Cu2AuVSe4 [P-42m] was studied in HSE06, where its calculated lowest direct bandgap equals 1.76 eV.
SiTe2 [Fdd2] was studied in HSE06, where its calculated lowest direct bandgap equals 2.01 eV, its calculated Eg^SOC equals 1.93 eV, its mass density equals 3.93 g/cm^3 and its energy relative to competing phases equals 8 meV per atom. In experiments on SiTe2 (phase not stated), the density is 4.39 g/cm³.
MgCd2Sb6 [I4122] was studied in HSE06, where its calculated lowest direct bandgap equals 0.59 eV.
Within HSE06, KCu2VO4 [Pmn21] is found to have a calculated lowest direct bandgap of 3.18 eV and a mass density of 3.17 g/cm^3.
PbC2NH8I2Br [P1] was studied in HSE06, where its calculated lowest direct bandgap equals 2.35 eV.
SrB2O4 [Pbcn] was studied in r²SCAN0, where its calculated lowest direct bandgap equals 8.00 eV and its mass density equals 3.38 g/cm^3.
Within HSE06, BiRhS [P213] is found to have a calculated lowest direct bandgap of 1.32 eV.
Within r²SCANh, Na3Ca4(N3)3F8 [C2/m] is found to have a calculated lowest direct bandgap of 5.61 eV, a mass density of 2.49 g/cm^3 and an energy relative to competing phases of 46 meV per atom.
CsRbCa2H6 [Fm-3m] was studied in HSE06, where its calculated lowest direct bandgap equals 4.37 eV.
Pd3Pt5Se8 [Pm] was studied in HSE06, where its calculated lowest direct bandgap equals 1.05 eV, its calculated Eg^SOC equals 0.88 eV, its mass density equals 10.16 g/cm^3 and its energy relative to competing phases equals 11 meV per atom.
Within r2SCAN, ZnSbAs [P41212] is found to have a calculated lowest direct bandgap of 0.99 eV.
Within HSE06, Tl3IO6 [R3] is found to have a calculated lowest direct bandgap of 3.05 eV and a calculated Eg^SOC of 2.77 eV.